SrAu3Sn2 (C2/m, #12) / r2SCAN / unscreened plasma frequency 4.07 eV / root-mean-square Fermi velocity 6.87 ×10⁵ m/s / λ × ρ0 21.8 ×10⁻¹⁶ Ω m² / lowest Drude plasma frequency 3.35 eV / largest intraband plasma frequency 4.42 eV / figure of merit ρλ along the optimal transport axis 19.1 ×10⁻¹⁶ Ω m²